Computed values

* otherwise Br-covered Si(001) with a (2×1) reconstruction, reaction Ge2H6(g) → GeH3* + GeH3* (dissociative adsorption) at the two atoms of one dimer (bare Si and bare Si), periodic surface cell, 2.36 nm²: transition-state theory on HSE06-D3(BJ)//r²SCAN+rVV10 (remark: r2SCAN+rVV10 missed its lab check on barriers; a lower path may exist) common logarithm of the rate constant in s⁻¹ for the adsorbed reactant to cross the barrier at 800 °C 9.6, common logarithm of the rate constant in s⁻¹ for the adsorbed reactant to cross the barrier at 1000 °C 10.0
* otherwise clean 1 ML Ge/Si(001)-(2×1), reaction C(CH3)3* → H* + CH2C(CH3)2(g) (β-hydride elimination; the group's β H atom goes to a surface Ge atom that is two bonds from its site) at the two atoms of one dimer (Ge-C(CH3)3 and Ge-H), periodic surface cell, 2.36 nm²: transition-state theory on RPBE//r²SCAN+rVV10 (remark: not checked against measurements; a spin crossing wasn't calculated; a state with two lone dangling bonds may have a lower, spin-polarized form) log k (base 10, s⁻¹), 400 °C 0.3, log k (base 10, s⁻¹), 600 °C 3.3, log k (base 10, s⁻¹), 800 °C 5.2, log k (base 10, s⁻¹), 1000 °C 6.5
* a-SiO<sub>2</sub> (4.1 OH/nm²), reaction O-H* + SiMe(OMe)3 → O-SiMe(OMe)2* + MeOH (first ligand exchange), slab area 1.45 nm² per cell: transition-state theory on HSE06-D3(BJ)//r²SCAN+rVV10 (remark: r2SCAN+rVV10 missed its lab check on barriers; one patch of a glass that a learned potential made) lg(k/s⁻¹) for passage over the barrier from the adsorbed state at 100 °C -5.3, lg(k/s⁻¹) for passage over the barrier from the adsorbed state at 200 °C -1.7, lg(k/s⁻¹) for passage over the barrier from the adsorbed state at 300 °C 0.7, lg(k/s⁻¹) for passage over the barrier from the adsorbed state at 400 °C 2.4
* clean silicon (001) 2×1 surface with one carbon atom just beneath the site, reaction SiH3CH3(g) → SiH2CH3* + H* (dissociative adsorption) at the two atoms of one dimer (bare Si and bare Si), periodic surface cell, 2.36 nm²: transition-state theory on HSE06-D3(BJ)//r²SCAN+rVV10 (remark: r2SCAN+rVV10 missed its lab check on barriers) common logarithm of the rate constant in s⁻¹ for the adsorbed reactant to cross the barrier at 800 °C 10.4, common logarithm of the rate constant in s⁻¹ for the adsorbed reactant to cross the barrier at 1000 °C 10.6
* (001)-(2×1) surface of Si<sub>0.75</sub>Ge<sub>0.25</sub> strained to silicon (−1.0%), hydrogen-terminated away from the reaction site, reaction Si2H6(g) → SiH3* + SiH3* (dissociative adsorption) at the two atoms of one dimer (bare Si and bare Si), periodic surface cell, 2.36 nm²: transition-state theory on ωB97M-V//r²SCAN+rVV10 (remark: r2SCAN+rVV10 missed its lab check on barriers; one random arrangement of the alloy) common logarithm of the rate constant in s⁻¹ for the adsorbed reactant to cross the barrier at 800 °C 9.4, common logarithm of the rate constant in s⁻¹ for the adsorbed reactant to cross the barrier at 1000 °C 9.9
* fluorinated α-Al<sub>2</sub>O<sub>3</sub> (0001) surface with an F coverage of 10.2 nm⁻², ligand transfer F* + Si(CH3)4 → CH3* + SiF(CH3)3, which hands CH3 to a top Al atom (originally bonded to 2 O and 2 F), 1.37 nm^2 surface supercell: transition-state theory on rev-vdW-DF2//r²SCAN+rVV10 (remark: r2SCAN+rVV10 missed its lab check on barriers; a higher saddle may lie on the way; the starting site has a lower form) lg(k/s⁻¹) at 150 °C, reactant already adsorbed 0.6, lg(k/s⁻¹) at 250 °C, reactant already adsorbed 2.8, lg(k/s⁻¹) at 350 °C, reactant already adsorbed 4.3
* otherwise H-covered Ge(001)-2×1 under −1.5% in-plane strain, reaction Cl* + H* → HCl(g) (recombinative desorption) with one atom from each of two neighbouring top atoms that aren't dimerised (GeH-Cl and GeH-H), periodic surface cell, 2.48 nm²: transition-state theory on r²SCAN+rVV10 (remark: this method missed its lab check on barriers; a lower path may exist) log k (base 10, s⁻¹), 300 °C -2.9, log k (base 10, s⁻¹), 400 °C -0.5, log k (base 10, s⁻¹), 500 °C 1.3
* hydroxylated hexagonal La2O3(0001), with 10.0 OH per nm², etch step *La + *OH + HBr(g) → *La-Br + H2O(g) (HBr turning OH into H2O), 1.20 nm^2 surface supercell: transition-state theory on HSE06-D3(BJ)//r²SCAN+rVV10 (remark: not checked against measurements; a higher saddle may lie on the way; a lower path may exist; the products lie above the transition state; the saddle covers only a later part of the step; the saddle may be that of another motion; the surface has many forms, and lower ones may exist; the surface is metastable, as it has a lower form) log10 of the rate constant of crossing the barrier in s⁻¹ from the start of the path, 25 °C 0.8, log10 of the rate constant of crossing the barrier in s⁻¹ from the start of the path, 250 °C 6.0, log10 of the rate constant of crossing the barrier in s⁻¹ from the start of the path, 600 °C 8.9
* bare anatase TiO2(101), etch step *OH + *OH → *O + H2O(g) (H2O forming from OH and a neighbouring OH; once the site has reacted with 2 HCl), 1.16 nm² cell: transition-state theory on RPBE//r²SCAN+rVV10 (remark: not checked against measurements; the initial surface may have a lower form; the products lie above the transition state) base-10 logarithm of the rate constant over the barrier, in s⁻¹, at 25 °C -0.2, base-10 logarithm of the rate constant over the barrier, in s⁻¹, at 250 °C 5.2, base-10 logarithm of the rate constant over the barrier, in s⁻¹, at 600 °C 8.0
* clean GaAs(001)-c(4×4)β, reaction PH2C(CH3)3(g) → PHC(CH3)3* + H* (dissociative adsorption) at the two atoms of one dimer (bare As and bare As), the dimer is the middle one of its block, 1.28 nm² cell: transition-state theory on rev-vdW-DF2//r²SCAN+rVV10 (remark: r2SCAN+rVV10 missed its lab check on barriers) common logarithm of the rate constant in s⁻¹ for the adsorbed reactant to cross the barrier at 400 °C -0.5, common logarithm of the rate constant in s⁻¹ for the adsorbed reactant to cross the barrier at 550 °C 1.9, common logarithm of the rate constant in s⁻¹ for the adsorbed reactant to cross the barrier at 700 °C 3.6
* hydroxylated monoclinic HfO2(-111), with 2.3 terminal OH and 2.3 bridging OH per nm², reaction O-H* + Hf(OiPr)4 → O-Hf(OiPr)3* + iPrOH (first ligand exchange), 1.31 nm² cell: transition-state theory on HSE06-D3(BJ)//r²SCAN+rVV10 (remark: r2SCAN+rVV10 missed its lab check on barriers; the products lie above the transition state) common logarithm of the rate constant in s⁻¹ for the adsorbed reactant to cross the barrier at 100 °C 5.4, common logarithm of the rate constant in s⁻¹ for the adsorbed reactant to cross the barrier at 200 °C 7.0, common logarithm of the rate constant in s⁻¹ for the adsorbed reactant to cross the barrier at 300 °C 8.0, common logarithm of the rate constant in s⁻¹ for the adsorbed reactant to cross the barrier at 400 °C 8.7
* Nb(110) with 0.8 Br per nm² on its terrace, etch step *NbBr + *Br → NbBr2(g) (the Nb is an adatom, and takes Br from the terrace), 1.23 nm² cell: transition-state theory on rev-vdW-DF2//r²SCAN+rVV10 (remark: not checked against measurements; its electronic state is in doubt; the products lie above the transition state) base-10 logarithm of the rate constant over the barrier, in s⁻¹, at 25 °C 7.5, base-10 logarithm of the rate constant over the barrier, in s⁻¹, at 250 °C 9.8, base-10 logarithm of the rate constant over the barrier, in s⁻¹, at 600 °C 11.0
* clean Si(001)-2x1 with its in-plane lattice constant changed by −1.5%, reaction As (second layer) + Si (top layer) → As (top layer) + Si (second layer) (direct exchange between the top two layers; the two bonded atoms swap places directly, with no adatom or vacancy to help), periodic surface cell, 2.29 nm²: transition-state theory on RPBE//r²SCAN+rVV10 (remark: not checked against measurements) log k (base 10, s⁻¹), 400 °C 7.1, log k (base 10, s⁻¹), 600 °C 8.5, log k (base 10, s⁻¹), 800 °C 9.4, log k (base 10, s⁻¹), 1000 °C 10.0
* (0001) face of beta-Si<sub>3</sub>N<sub>4</sub> carrying 6.0 NH<sub>2</sub> and 6.0 NH groups per square nanometer, etch step (*N)2(*NH)Si(OCH3) + HF(g) + H2O(g) → (*N)2(*NH)SiF + CH3OH(g) + H2O(g) (HF replacing OCH3, with H2O as the proton's relay), supercell cross-section 1.50 nm²: transition-state theory on HSE06-D3(BJ)//r²SCAN+rVV10 (remark: r2SCAN+rVV10 missed its lab check on barriers; a lower path may exist) log10 of the rate constant in s⁻¹ for passage from the adsorbed state through the TS at 25 °C -20.0, log10 of the rate constant in s⁻¹ for passage from the adsorbed state through the TS at 250 °C -6.4, log10 of the rate constant in s⁻¹ for passage from the adsorbed state through the TS at 600 °C 0.8